Calculated properties

| crystal | case | theory | remark | result |
|---|---|---|---|---|
| initially bare ZrN(100), after adsorbing 28.6 O per nm² | 0.84 nm² cell | r2SCAN+rVV10 | a rebuilt layer, which a real surface needn't reach; from a provisional projection; its electronic state is in doubt; the slab may be too thin | average O–Zr ICOHP of added O bonded to 3 Zr -4.39 eV; mean O-Zr bond order (ICOBI) for added O bonded to 3 Zr 0.58 |
| amorphous In-Ga-Zn-O (In:Ga:Zn = 2:1:3) | Zn atom (bonded to 4 O at 1.92 to 2.00 Å), melt-quench model no. 7, without defects | r2SCAN with semicore states | such values missed their lab check; a learned potential made the glass | electric quadrupole interaction constant C_Q(⁶⁷Zn) -13.8 MHz |